Calculations on Nb4NiBi2 in I4/mcm with r²SCAN yield a mean atomic volume of 19.9 Å³/atom.
Calculations on CaLaMgTaO6 in P21 with r²SCAN+rVV10 yield a mean atomic volume of 12.2 Å³/atom.